Relaxed structures from a DFT study of these cases:
- C on N's site with added H near the interface of Al2O3 on GaN(0001)
- C on N's site near the interface of Al2O3 on GaN(0001)

They can include metastable forms and reference structures, such as a clean host or a free molecule. Learned potentials proposed many of the starting structures, and made any amorphous part.

A periodic cell (Al52CGa75H5N74O79, charge +3, net moment 1 μB), relaxed in HSE06:
286
Lattice="11.4785 0 0 -0.4415 11.47 0 -0.3313 -0.3754 23.6772" pbc="T T T"
N 2.536 4.004 0.043
N 0.807 10.094 0.046
N 8.759 2.47 0.121
N 7.882 5.507 0.053
N 6.555 0.179 0.235
N 0.348 1.698 0.197
N 10.969 4.791 0.175
N 4.766 6.275 0.196
N 6.978 8.563 0.156
N 3.921 9.367 0.208
N 1.7 7.066 0.263
N 10.063 7.84 0.279
N 9.175 10.908 0.263
Ga 5.177 1.487 0.669
Ga 2.171 2.202 0.691
Ga 7.371 3.749 0.686
Ga 4.319 4.471 0.741
Ga 2.559 10.634 0.745
Ga 8.315 0.738 0.846
Ga 10.489 3.008 0.795
Ga 1.256 5.246 0.808
Ga 9.588 6.024 0.821
Ga 6.575 6.762 0.784
Ga 3.494 7.578 0.836
Ga 0.356 8.361 0.835
Ga 5.688 9.837 0.831
Ga 10.979 11.347 0.796
Ga 8.704 9.101 0.869
N 5.2 1.454 2.659
N 2.124 2.214 2.666
N 10.513 2.984 2.739
N 7.41 3.743 2.681
N 4.318 4.496 2.708
N 6.548 6.795 2.743
N 2.555 10.632 2.711
N 10.965 11.386 2.74
N 8.303 0.704 2.774
N 1.245 5.271 2.753
N 9.625 6.03 2.764
N 3.45 7.567 2.773
N 0.367 8.336 2.775
N 8.739 9.102 2.796
N 5.666 9.863 2.766
Ga 3.447 0.95 3.323
Ga 5.653 3.226 3.322
Ga 6.522 0.195 3.352
Ga 0.367 1.709 3.351
Ga 8.736 2.494 3.367
Ga 2.565 3.982 3.352
Ga 10.954 4.764 3.383
Ga 7.857 5.51 3.367
Ga 4.781 6.275 3.35
Ga 1.686 7.051 3.394
Ga 10.067 7.817 3.385
Ga 6.975 8.578 3.398
Ga 3.888 9.366 3.357
Ga 0.806 10.124 3.386
Ga 9.189 10.893 3.385
N 6.528 0.188 5.305
N 3.439 0.95 5.289
N 0.355 1.712 5.317
N 8.746 2.482 5.329
N 5.655 3.239 5.291
N 2.553 3.991 5.321
N 10.95 4.767 5.347
N 7.872 5.53 5.327
N 4.779 6.291 5.318
N 10.069 7.819 5.344
N 6.982 8.593 5.348
N 3.887 9.358 5.317
N 0.791 10.12 5.341
N 9.188 10.886 5.339
N 1.676 7.048 5.367
Ga 8.293 0.691 5.935
Ga 5.205 1.459 5.918
Ga 2.117 2.208 5.95
Ga 7.416 3.753 5.942
Ga 4.326 4.502 5.918
Ga 6.551 6.803 5.943
Ga 3.462 7.572 5.915
Ga 0.341 8.339 5.949
Ga 5.655 9.878 5.937
Ga 2.566 10.637 5.922
Ga 11.387 -0.066 5.957
Ga 10.51 2.983 5.962
Ga 1.231 5.25 5.962
Ga 9.628 6.042 5.981
Ga 8.753 9.1 5.966
N -0.091 -0.072 7.927
N 8.29 0.678 7.896
N 5.198 1.461 7.872
N 2.109 2.207 7.926
N 10.512 2.99 7.935
N 7.419 3.765 7.902
N 4.313 4.513 7.877
N 6.56 6.82 7.901
N 3.45 7.569 7.916
N 0.35 8.332 7.946
N 8.771 9.095 7.931
N 5.65 9.883 7.897
N 2.562 10.628 7.872
N 1.223 5.256 7.983
N 9.637 6.055 7.954
Ga 1.676 7.055 8.363
Ga 6.518 0.205 8.528
Ga 3.452 0.926 8.506
Ga 0.34 1.707 8.547
Ga 8.728 2.46 8.503
Ga 5.645 3.241 8.479
Ga 4.805 6.282 8.47
Ga 6.986 8.619 8.51
Ga 3.886 9.379 8.497
Ga 0.813 10.127 8.509
Ga 9.171 10.886 8.537
Ga 2.579 3.979 8.553
Ga 10.909 4.768 8.619
Ga 7.87 5.544 8.558
Ga 10.072 7.823 8.626
N 8.69 2.439 10.438
N 5.63 3.258 10.422
N 4.827 6.292 10.418
N 0.829 10.164 10.447
N 6.474 0.235 10.495
N 3.457 0.875 10.462
N 2.608 3.912 10.522
N 7.86 5.553 10.539
N 6.965 8.661 10.46
N 3.869 9.351 10.456
N 9.172 10.889 10.517
N 0.323 1.702 10.579
N 10.843 4.728 10.603
N 10.059 7.841 10.607
Ga 3.526 7.553 10.935
Ga -0.106 -0.103 11.041
Ga 7.393 3.738 11.009
Ga 5.155 1.522 11.093
Ga 2.162 2.126 11.061
Ga 10.386 2.935 11.116
Ga 4.364 4.54 11.052
Ga 6.549 6.859 11.068
Ga 5.627 9.918 11.055
Ga 2.573 10.598 11.141
Ga 8.244 0.69 11.172
Ga 8.688 9.135 11.158
Ga 1.161 4.968 11.267
Ga 9.583 6.057 11.313
C 1.749 6.819 11.293
Ga 0.038 8.759 11.457
O 1.171 7.573 12.265
H 8.235 0.585 12.713
O 7.277 3.356 12.83
O 2.02 1.787 12.908
O 4.723 2.001 12.918
O 0.975 4.132 12.947
O 4.772 4.782 12.921
O 6.557 7.305 12.866
O 5.361 9.939 12.888
O -0.194 10.078 12.886
O 10.243 2.647 13.016
O 3.832 7.53 13.001
O 8.976 8.915 12.998
O 2.603 10.629 13.064
O 9.158 6.144 13.186
H 3.005 7.956 13.283
Al 0.473 2.377 13.613
Al 5.647 3.351 13.724
Al 8.12 7.554 13.742
Al 8.644 2.889 13.889
Al 5.422 8.375 13.883
Al 4.1 5.978 14.008
Al 4.183 10.766 13.969
Al 3.313 2.011 14.128
Al 1.127 10.954 14.177
Al 10.338 9.258 14.293
O 0.162 0.728 14.364
Al 1.218 4.684 14.548
O 8.545 1.353 14.822
O 2.535 5.815 14.864
O 6.977 8.595 14.876
O 5.38 0.558 14.965
O 4.126 3.425 14.976
Al 9.526 5.749 14.968
O 4.36 9.379 15.021
O 8.977 4.065 15.105
O 5.108 6.842 15.091
O 9.664 7.711 15.148
O 2.941 0.584 15.19
O 1.298 2.972 15.172
O 6.667 3.015 15.189
O -0.208 5.312 15.238
O 0.554 9.588 15.242
Al 10.1 0.616 15.256
O 9.332 10.371 15.288
Al 6.905 1.197 15.592
O 7.558 6.005 15.605
Al 7.866 9.681 15.976
Al 7.49 4.278 16.23
Al 6.505 7.313 16.189
Al 2.431 6.508 16.548
O 7.033 11.073 16.505
Al 4.393 0.823 16.556
O 10.568 1.648 16.61
Al 4.313 3.902 16.721
O 2.632 8.231 16.662
Al 4.097 9.157 16.718
Al 0.814 2.221 16.775
Al 0.897 8.871 16.896
Al -0.181 5.337 17.041
O 9.633 5.938 17.016
O 0.756 6.827 17.074
Al 9.532 7.705 17.124
O 7.892 8.327 17.119
O 6.066 1.474 17.196
O 3.731 2.353 17.343
O 5.912 4.521 17.317
O 3.178 5.175 17.433
O 5.319 8.022 17.385
O 0.391 3.757 17.535
O 10.664 8.997 17.466
O 3.988 10.747 17.485
O 8.56 3.836 17.701
Al 9.559 2.426 17.879
Al 7.075 0.38 18.048
O 1.5 1.327 18.099
O 1.534 9.757 18.437
O 8.571 1.112 18.525
Al 9.022 5.395 18.716
Al 3.416 2.326 19.115
O 9.665 7.285 19.063
Al 5.08 7.674 19.113
Al 1.557 -0.081 19.171
Al 5.906 4.644 19.161
O 10.79 5.069 19.208
Al 10.269 9.343 19.184
O 10.559 2.265 19.344
O 5.912 10.837 19.275
O -0.619 11.05 19.338
Al 0.349 3.516 19.405
Al 2.951 5.318 19.43
O 4.666 5.996 19.398
O 3.746 8.809 19.406
O 8.681 10.169 19.39
Al 4.108 10.638 19.403
O 2.197 3.637 19.485
O 1.698 6.631 19.515
Al 9.869 0.533 19.64
O 3.409 0.571 19.588
O 4.891 3.267 19.679
O 7.532 5.199 19.688
Al 1.952 8.439 19.683
Al -0.192 6.715 19.839
Al 7.115 9.725 19.894
O 6.507 8.131 19.951
O 0.128 8.508 20.105
O 1.613 -0.308 21.123
O 6.77 2.107 21.337
O 0.498 3.676 21.284
O 3.082 5.146 21.326
O 3.993 10.605 21.333
O 9.332 0.678 21.366
O 3.434 2.272 21.499
O 10.738 6.279 21.522
O 2.054 8.641 21.493
Al 5.288 2.958 21.596
O 8.985 3.882 21.576
O 5.824 4.786 21.559
Al 3.177 0.439 21.687
Al 7.607 5.143 21.688
O 8.014 6.926 21.725
O 4.839 7.643 21.736
O 10.033 9.273 21.723
O 7.249 9.783 21.655
Al 2.244 3.643 21.812
Al 0.497 9.596 21.787
Al 8.367 2.159 21.922
Al 6.641 8.088 21.902
Al 10.603 4.524 22.01
Al 4.502 5.902 22.025
Al 3.673 8.996 22.04
Al 9.623 7.533 22.131
Al 8.783 10.51 22.118
H 6.263 -0.235 22.894
H -0.018 1.303 22.856
H 1.384 6.721 22.922
N 3.107 0.518 23.648
N 5.277 2.871 23.65

A periodic cell (Al52CGa75H5N74O79, charge +2), relaxed in HSE06:
286
Lattice="11.4785 0 0 -0.4415 11.47 0 -0.3313 -0.3754 23.6772" pbc="T T T"
N 2.534 4.005 0.045
N 0.803 10.095 0.045
N 8.757 2.471 0.123
N 7.879 5.509 0.056
N 6.55 0.179 0.239
N 0.346 1.699 0.201
N 10.966 4.793 0.174
N 4.762 6.276 0.197
N 6.973 8.564 0.159
N 3.917 9.369 0.208
N 1.696 7.067 0.26
N 10.059 7.842 0.281
N 9.172 10.909 0.265
Ga 5.172 1.488 0.677
Ga 2.168 2.205 0.702
Ga 7.369 3.751 0.693
Ga 10.488 3.011 0.803
Ga 4.315 4.474 0.752
Ga 1.253 5.248 0.814
Ga 9.587 6.025 0.829
Ga 6.57 6.763 0.793
Ga 3.489 7.58 0.841
Ga 0.354 8.361 0.84
Ga 5.682 9.837 0.841
Ga 2.555 10.634 0.755
Ga 10.978 11.347 0.803
Ga 8.312 0.739 0.852
Ga 8.701 9.101 0.877
N 5.197 1.454 2.661
N 2.124 2.216 2.671
N 10.513 2.987 2.742
N 7.407 3.744 2.682
N 4.314 4.499 2.714
N 6.542 6.795 2.747
N 2.553 10.629 2.716
N 10.965 11.385 2.744
N 8.3 0.704 2.777
N 1.244 5.273 2.751
N 9.625 6.031 2.769
N 3.446 7.568 2.77
N 0.365 8.337 2.772
N 8.737 9.102 2.8
N 5.66 9.861 2.771
Ga 3.443 0.948 3.333
Ga 5.649 3.228 3.331
Ga 6.518 0.193 3.361
Ga 0.366 1.71 3.359
Ga 8.735 2.496 3.374
Ga 2.559 3.988 3.371
Ga 10.959 4.768 3.401
Ga 7.856 5.512 3.374
Ga 4.771 6.281 3.371
Ga 1.684 7.052 3.408
Ga 10.071 7.818 3.4
Ga 6.972 8.578 3.406
Ga 3.882 9.357 3.379
Ga 0.804 10.118 3.402
Ga 9.188 10.893 3.392
N 6.525 0.184 5.309
N 3.437 0.948 5.293
N 0.355 1.711 5.318
N 8.747 2.483 5.331
N 5.655 3.237 5.292
N 2.546 3.999 5.331
N 7.87 5.53 5.327
N 4.767 6.297 5.331
N 6.98 8.594 5.349
N 3.88 9.344 5.331
N 0.79 10.112 5.35
N 9.186 10.888 5.339
N 10.959 4.772 5.356
N 1.672 7.048 5.354
N 10.075 7.821 5.351
Ga 8.292 0.69 5.94
Ga 5.203 1.457 5.925
Ga 7.416 3.754 5.947
Ga 4.323 4.504 5.926
Ga 6.544 6.803 5.947
Ga 5.646 9.87 5.948
Ga 2.564 10.631 5.934
Ga 11.39 -0.069 5.96
Ga 2.118 2.213 5.956
Ga 10.515 2.99 5.968
Ga 1.237 5.28 6.024
Ga 9.631 6.043 5.988
Ga 3.426 7.56 5.988
Ga 0.358 8.319 6
Ga 8.755 9.098 5.969
N -0.094 -0.064 7.924
N 8.287 0.68 7.897
N 5.2 1.457 7.876
N 2.114 2.202 7.926
N 10.513 2.992 7.937
N 7.423 3.763 7.903
N 4.321 4.505 7.876
N 6.563 6.818 7.898
N 8.763 9.1 7.928
N 5.642 9.877 7.904
N 2.565 10.622 7.878
N 1.231 5.279 8.001
N 9.638 6.056 7.953
N 3.406 7.547 7.955
N 0.351 8.328 7.958
Ga 6.517 0.196 8.53
Ga 3.453 0.916 8.512
Ga 0.345 1.713 8.545
Ga 8.734 2.462 8.505
Ga 5.648 3.238 8.481
Ga 2.574 3.99 8.544
Ga 4.793 6.288 8.463
Ga 6.984 8.615 8.508
Ga 3.873 9.344 8.508
Ga 0.808 10.118 8.5
Ga 9.171 10.888 8.531
Ga 10.932 4.777 8.618
Ga 7.877 5.545 8.556
Ga 10.078 7.832 8.615
Ga 1.618 7.069 8.764
N 8.71 2.439 10.441
N 5.654 3.24 10.424
N 4.905 6.255 10.404
N 0.826 10.193 10.435
N 6.487 0.225 10.498
N 3.469 0.855 10.468
N 2.642 3.882 10.51
N 7.894 5.543 10.537
N 6.977 8.658 10.459
N 3.884 9.324 10.47
N 9.177 10.897 10.512
N 0.332 1.712 10.581
N 10.871 4.736 10.606
N 10.048 7.851 10.599
C 1.783 6.848 10.878
Ga 3.588 7.489 10.931
Ga -0.101 -0.093 11.019
Ga 7.411 3.736 11.005
Ga 4.383 4.528 11.036
Ga 5.63 9.906 11.048
Ga 5.165 1.509 11.085
Ga 2.177 2.119 11.054
Ga 10.408 2.956 11.11
Ga 6.587 6.849 11.058
Ga 8.699 9.142 11.146
Ga 2.578 10.566 11.137
Ga 8.255 0.692 11.169
Ga 1.227 5.022 11.21
Ga 9.614 6.061 11.297
Ga 0.062 8.748 11.416
O 1.289 7.618 12.044
H 8.247 0.596 12.712
O 7.29 3.362 12.833
O 2.035 1.808 12.91
O 4.747 1.992 12.918
O 1.01 4.177 12.909
O 4.777 4.768 12.92
O 6.547 7.301 12.86
O 5.362 9.924 12.887
O -0.178 10.066 12.895
O 10.259 2.671 13.019
O 3.801 7.487 12.98
O 8.966 8.936 12.997
H 2.892 7.831 13.122
O 2.607 10.655 13.071
O 9.149 6.161 13.18
Al 0.488 2.396 13.599
Al 5.658 3.353 13.715
Al 8.109 7.572 13.718
Al 8.66 2.895 13.882
Al 5.396 8.36 13.872
Al 4.091 5.966 13.995
Al 4.189 10.752 13.959
Al 3.34 1.998 14.113
Al 1.114 10.946 14.159
Al 10.336 9.263 14.277
O 0.166 0.74 14.354
Al 1.206 4.71 14.516
O 8.545 1.361 14.82
O 2.532 5.816 14.869
O 6.966 8.591 14.869
O 5.374 0.549 14.961
O 4.124 3.417 14.977
Al 9.507 5.76 14.951
O 4.354 9.373 15.021
O 8.973 4.071 15.106
O 5.099 6.836 15.08
O 9.657 7.719 15.149
O 2.932 0.611 15.212
Al 10.103 0.623 15.242
O 1.259 3.008 15.166
O 6.66 3.016 15.192
O -0.221 5.337 15.21
O 0.555 9.595 15.251
O 9.333 10.377 15.282
Al 6.898 1.198 15.583
O 7.551 6.001 15.621
Al 7.864 9.681 15.96
Al 7.486 4.275 16.232
Al 6.498 7.315 16.178
Al 4.374 0.825 16.547
Al 2.432 6.507 16.545
O 7.028 11.071 16.494
O 10.562 1.649 16.605
Al 4.308 3.899 16.718
O 2.629 8.23 16.676
Al 4.093 9.158 16.714
Al 0.805 2.232 16.762
Al 0.895 8.878 16.895
Al -0.185 5.34 17.005
O 9.634 5.94 17.023
O 0.756 6.819 17.07
Al 9.527 7.709 17.115
O 7.889 8.334 17.114
O 6.058 1.47 17.189
O 5.905 4.515 17.322
O 3.729 2.356 17.355
O 3.178 5.176 17.436
O 5.314 8.019 17.381
O 0.367 3.765 17.535
O 10.664 8.993 17.471
O 3.982 10.748 17.483
O 8.556 3.834 17.703
Al 9.556 2.423 17.875
Al 7.069 0.375 18.036
O 1.482 1.331 18.09
O 1.53 9.763 18.441
O 8.564 1.109 18.519
Al 9.022 5.391 18.718
Al 3.417 2.332 19.124
O 9.662 7.29 19.069
Al 5.076 7.675 19.11
Al 1.547 -0.074 19.166
Al 5.903 4.645 19.162
O 10.773 5.062 19.24
Al 10.26 9.335 19.188
O 10.551 2.261 19.345
O 5.905 10.838 19.272
O -0.626 11.047 19.34
Al 0.339 3.518 19.406
Al 2.945 5.319 19.427
O 4.662 5.998 19.4
O 3.742 8.81 19.405
O 8.673 10.168 19.39
Al 4.098 10.64 19.398
O 2.189 3.639 19.481
O 1.692 6.632 19.517
Al 9.86 0.53 19.638
O 3.399 0.574 19.584
O 4.89 3.271 19.688
O 7.529 5.2 19.689
Al 1.947 8.441 19.683
Al -0.199 6.713 19.843
Al 7.107 9.727 19.895
O 6.5 8.134 19.951
O 0.125 8.508 20.109
O 1.605 -0.303 21.123
O 6.768 2.112 21.34
O 0.495 3.672 21.288
O 3.078 5.145 21.325
O 3.986 10.609 21.33
O 9.324 0.678 21.364
O 3.428 2.273 21.497
O 10.739 6.286 21.531
O 2.052 8.646 21.492
Al 5.286 2.962 21.605
O 8.981 3.884 21.579
O 5.821 4.791 21.563
Al 3.169 0.44 21.692
Al 7.604 5.145 21.696
O 8.01 6.929 21.725
O 4.834 7.645 21.737
O 10.026 9.275 21.721
O 7.243 9.785 21.656
Al 2.239 3.644 21.82
Al 0.494 9.599 21.788
Al 8.365 2.161 21.926
Al 6.636 8.09 21.908
Al 10.6 4.527 22.01
Al 4.497 5.903 22.028
Al 3.67 9 22.042
Al 9.619 7.535 22.136
Al 8.778 10.511 22.122
H 6.257 -0.237 22.898
H -0.017 1.305 22.86
H 1.379 6.721 22.919
N 3.102 0.519 23.651
N 5.273 2.873 23.652

A periodic cell (Al52CGa75H5N74O79, charge +1, net moment 1 μB), relaxed in HSE06:
286
Lattice="11.4785 0 0 -0.4415 11.47 0 -0.3313 -0.3754 23.6772" pbc="T T T"
N 7.862 5.5 0.038
N 0.798 10.095 0.04
N 8.742 2.46 0.117
N 2.527 4.007 0.083
N 10.958 4.788 0.132
N 6.542 0.177 0.24
N 0.339 1.692 0.2
N 4.753 6.27 0.163
N 6.965 8.56 0.153
N 3.909 9.37 0.189
N 1.687 7.066 0.256
N 10.05 7.837 0.285
N 9.161 10.895 0.283
Ga 5.164 1.489 0.68
Ga 2.161 2.197 0.708
Ga 7.356 3.742 0.678
Ga 4.316 4.473 0.748
Ga 2.549 10.632 0.747
Ga 10.477 3.01 0.776
Ga 1.229 5.247 0.805
Ga 9.577 6.009 0.799
Ga 6.559 6.755 0.771
Ga 3.486 7.577 0.817
Ga 0.345 8.362 0.831
Ga 5.672 9.833 0.831
Ga 10.969 11.342 0.804
Ga 8.303 0.734 0.856
Ga 8.689 9.088 0.882
N 5.187 1.446 2.672
N 2.115 2.203 2.679
N 10.502 2.972 2.727
N 7.397 3.732 2.68
N 4.31 4.493 2.712
N 1.23 5.264 2.746
N 9.611 6.019 2.749
N 6.534 6.791 2.732
N 2.543 10.626 2.712
N 10.955 11.376 2.746
N 8.29 0.694 2.784
N 3.442 7.567 2.755
N 0.355 8.334 2.767
N 8.725 9.094 2.807
N 5.652 9.859 2.767
Ga 3.435 0.939 3.346
Ga 5.641 3.219 3.335
Ga 6.51 0.189 3.371
Ga 0.355 1.699 3.361
Ga 8.726 2.486 3.374
Ga 2.554 3.977 3.356
Ga 10.94 4.752 3.379
Ga 7.842 5.502 3.361
Ga 4.767 6.274 3.353
Ga 1.676 7.047 3.385
Ga 10.059 7.805 3.385
Ga 6.959 8.572 3.406
Ga 3.873 9.362 3.37
Ga 0.798 10.114 3.4
Ga 9.18 10.886 3.401
N 6.517 0.184 5.324
N 3.425 0.936 5.311
N 0.348 1.69 5.323
N 8.735 2.467 5.335
N 5.641 3.224 5.303
N 2.545 3.979 5.317
N 10.935 4.746 5.332
N 7.848 5.515 5.318
N 4.764 6.287 5.309
N 1.667 7.04 5.333
N 10.06 7.805 5.337
N 3.872 9.363 5.324
N 0.786 10.104 5.346
N 6.967 8.589 5.354
N 9.182 10.879 5.354
Ga 4.315 4.501 5.926
Ga 6.532 6.796 5.948
Ga 3.439 7.569 5.931
Ga 11.391 -0.09 5.988
Ga 8.285 0.677 5.968
Ga 5.187 1.447 5.952
Ga 2.105 2.201 5.971
Ga 10.506 2.961 5.97
Ga 7.403 3.737 5.954
Ga 1.221 5.253 5.959
Ga 9.611 6.022 5.962
Ga 0.345 8.316 5.97
Ga 8.748 9.088 5.976
Ga 5.638 9.874 5.962
Ga 2.545 10.628 5.972
N 8.283 0.662 7.932
N 5.172 1.45 7.91
N 2.095 2.199 7.943
N 10.51 2.943 7.935
N 7.403 3.737 7.913
N 4.31 4.518 7.883
N 1.203 5.241 7.918
N 9.606 6.017 7.921
N 6.544 6.817 7.9
N 3.44 7.582 7.874
N 0.344 8.303 7.924
N 8.768 9.082 7.934
N 5.639 9.891 7.92
N 2.531 10.628 7.932
N -0.076 -0.11 7.95
Ga 8.732 2.448 8.532
Ga 5.623 3.232 8.509
Ga 2.555 3.991 8.525
Ga 7.841 5.527 8.55
Ga 4.768 6.314 8.473
Ga 1.685 7.032 8.534
Ga 6.981 8.618 8.517
Ga 3.87 9.367 8.523
Ga 6.502 0.209 8.584
Ga 3.42 0.931 8.579
Ga 0.34 1.66 8.605
Ga 10.902 4.739 8.563
Ga 10.074 7.78 8.585
Ga 0.788 10.062 8.6
Ga 9.191 10.872 8.576
N 4.787 6.356 10.418
N 8.723 2.446 10.473
N 5.604 3.26 10.453
N 2.576 4.01 10.499
N 7.799 5.528 10.522
C 1.713 7.025 10.532
N 6.991 8.673 10.459
N 3.884 9.415 10.482
N 9.211 10.879 10.53
N 6.46 0.278 10.565
N 3.384 0.937 10.554
N 0.327 1.618 10.604
N 10.832 4.71 10.551
N 10.062 7.739 10.555
N 0.806 9.986 10.579
Ga 7.383 3.713 11.031
Ga 1.14 5.202 11.03
Ga 3.491 7.633 11.002
Ga 10.456 2.903 11.133
Ga 4.358 4.591 11.05
Ga 6.524 6.876 11.073
Ga 8.769 9.109 11.103
Ga 5.648 9.933 11.088
Ga 8.278 0.676 11.179
Ga 5.093 1.558 11.217
Ga 2.087 2.225 11.158
Ga 2.536 10.614 11.197
Ga 9.517 6.002 11.275
Ga 0.287 8.238 11.339
Ga -0.519 11.262 11.291
H 8.367 0.639 12.719
O 6.593 7.374 12.847
O 7.329 3.33 12.863
O 4.874 4.858 12.854
O 1.09 4.994 12.871
O 9.087 8.951 12.932
O 5.326 9.916 12.908
O 4.616 2.128 13.036
O 1.829 2.422 12.989
O 3.809 7.485 12.966
O 10.411 2.971 13.078
O 9.045 6.119 13.146
O -0.228 10.688 13.079
O 2.577 10.771 13.095
O 0.235 7.844 13.231
H 3.099 7.955 13.426
Al 5.675 3.407 13.71
Al 8.17 7.654 13.681
Al 0.544 3.519 13.791
Al 8.759 2.882 13.867
Al 5.388 8.331 13.881
Al 0.795 6.328 13.981
Al 4.163 10.803 13.975
Al 4.051 5.788 14.137
Al 10.574 9.21 14.098
Al 1.135 11.162 14.293
Al 2.999 2.419 14.353
O 8.648 1.336 14.762
O 2.407 6.255 14.787
O -0.31 5.2 14.867
Al 9.325 5.718 14.942
O 6.983 8.6 14.877
O 5.551 0.439 14.958
O 4.09 3.953 14.956
O 4.237 9.338 14.994
O 0.421 0.807 15.133
O 5.109 6.826 15.071
O 9.634 7.624 15.116
O 3.093 0.776 15.159
O 6.57 2.99 15.236
O 8.93 4 15.166
O 0.723 9.662 15.243
O 9.453 10.257 15.217
O 1.468 3.122 15.301
Al 10.156 0.514 15.373
Al 7.019 1.162 15.57
O 7.523 5.931 15.656
Al 7.988 9.626 15.954
Al 6.523 7.304 16.173
Al 7.446 4.212 16.299
Al 4.51 0.844 16.466
O 7.262 11.079 16.54
Al 0.69 2.001 16.589
Al 2.369 6.521 16.553
Al 4.347 4.04 16.741
Al -0.181 5.081 16.666
Al 4.063 9.146 16.707
O 10.374 1.467 16.82
O 0.693 6.539 16.905
O 2.561 8.237 16.865
Al 0.962 9.137 16.903
O 9.698 5.815 16.953
Al 9.628 7.603 17.055
O 7.971 8.262 17.096
O 6.154 1.414 17.175
O 3.845 2.413 17.198
O 5.928 4.558 17.392
O 3.215 5.261 17.434
O 5.324 8.039 17.364
O 10.751 8.931 17.436
O 3.978 10.766 17.439
O 0.053 3.562 17.477
O 8.511 3.807 17.765
Al 9.574 2.45 18.007
Al 7.159 0.355 18.058
O 1.563 1.404 18.083
O 1.549 9.877 18.478
O 8.512 1.177 18.726
Al 9.057 5.348 18.701
Al 3.289 2.327 18.898
O 9.702 7.212 18.983
Al 5.069 7.687 19.092
Al 10.286 9.342 19.123
Al 1.548 0.004 19.207
Al 5.888 4.646 19.233
O 5.913 10.799 19.239
O 2.142 3.682 19.335
O -0.62 11.055 19.308
Al 0.321 3.484 19.373
O 10.726 4.97 19.399
Al 2.928 5.327 19.397
O 4.646 6.022 19.441
O 3.743 8.834 19.402
O 8.691 10.134 19.368
Al 4.094 10.673 19.361
O 10.574 2.212 19.481
O 1.677 6.656 19.457
O 3.406 0.626 19.579
O 4.792 3.275 19.648
Al 9.866 0.521 19.684
O 7.543 5.202 19.71
Al 1.939 8.462 19.65
Al -0.197 6.672 19.805
O 6.5 8.113 19.945
Al 7.119 9.702 19.877
O 0.111 8.509 20.07
O 1.591 -0.265 21.133
O 6.735 2.11 21.339
O 0.541 3.642 21.3
O 3.045 5.136 21.306
O 3.974 10.633 21.316
O 9.32 0.643 21.41
O 5.804 4.774 21.511
O 10.77 6.312 21.538
O 2.04 8.668 21.465
O 3.413 2.29 21.569
Al 5.232 2.941 21.554
O 8.971 3.862 21.586
O 7.247 9.768 21.642
Al 3.169 0.47 21.689
Al 7.607 5.133 21.659
O 8.019 6.926 21.727
O 4.826 7.654 21.736
O 10.036 9.272 21.739
Al 0.483 9.61 21.772
Al 8.343 2.144 21.91
Al 2.238 3.643 21.872
Al 10.613 4.52 21.932
Al 6.634 8.078 21.896
Al 4.48 5.902 21.979
Al 3.663 9.017 22.014
Al 9.63 7.53 22.137
Al 8.772 10.487 22.142
H 6.249 -0.229 22.899
H -0.014 1.295 22.859
H 1.353 6.714 22.915
N 3.096 0.515 23.66
N 5.265 2.869 23.655
